DFT results

According to optB88-vdW, arsenic substituting for selenium (site 3 of 3) in Ta2PdSe6 in C2/m, no. 12 (1 in every 30 substituted) (remark: doubtful: it includes the strain energy of another functional's geometry) has a ΔE_sub of 1.33 eV.
At the PBEsol level, nickel substituting for palladium (12-fold site) in YPd5Si in P4/mmm, no. 123 (1 in every 20 substituted) shows a ΔE_sub of 1.08 eV.
According to PBEsol, iron substituting for cobalt in W2IrCo in P4/mmm, no. 123 (1 in every 8 substituted) has a ΔE_sub of 0.25 eV.
At the MACE-MPA-0 (machine-learned potential) level, lithium substituting for copper in Au3Cu2 in I4/mmm, no. 139 (1 in every 10 substituted) shows a ΔE_sub of -1.07 eV.
At the PBEsol level, selenium substituting for phosphorus in HfZrAsP in P-6m2, no. 187 (1 in every 8 substituted) shows a ΔE_sub of 0.76 eV.
At the rVV10 level, zirconium substituting for tantalum (site 1 of 2) in 6R-tantalum diselenide (1 in every 8 substituted) (remark: doubtful: the cell isn't fully relaxed) shows a ΔE_sub of -1.51 eV.
At the PBEsol level, beryllium substituting for magnesium in chalcopyrite magnesium germanium arsenide (1 in every 10 substituted) shows a ΔE_sub of 0.78 eV.
At the PET-OMat-S (machine-learned potential) level, molybdenum substituting for indium in chalcopyrite copper indium telluride (1 in every 8 substituted) shows a ΔE_sub of 2.58 eV.